Calculated properties

- HfTi2Te3 (space group P-62c): DFT (PBEsol) formation energy per atom -0.71 eV atom⁻¹
- TlNiGaF6 (space group P312): PET-OMat-S (machine-learned potential) bulk modulus 39 GPa
- TiCoAl4 (space group Amm2), (010) face, 5.9 Å film: DFT (PBEsol) workfunction 4.29 eV
- MgPd5Zn2 (space group I4/mmm), neutral Zn-on-Mg antisite defect, 32-atom cell: DFT (r2SCAN) mean outward relaxation of the nearest neighbours around the defect -0.022 Å, maximum host-atom displacement 0.037 Å
- ordered Sn0.25Si0.75 (space group Cm), neutral Si-on-Sn antisite defect, 40-atom cell: DFT (r2SCAN) mean outward relaxation of the nearest neighbours around the defect -0.176 Å, maximum host-atom displacement 0.181 Å
- TaVMn2Ir2Al2 (space group P-4m2), neutral Al-on-Mn antisite, 32-atom cell, from the pure elements: optB88-vdW (remark: doubtful: it includes the strain energy of another functional's geometry) formation energy E_f 1.32 eV
- Tl2BiAsTe4 (space group P2/m), Sn-on-As substitution, 1 in 4: hybrid DFT (HSE06) computed widest gap in the density of states around EF 0.400 eV, computed energy gap between occupied and unoccupied states 0.000 eV
- Tl2ZrBr6 (space group R-3), atomically thin sheet, 3 layers: DFT (LDA) electron affinity 4.35 eV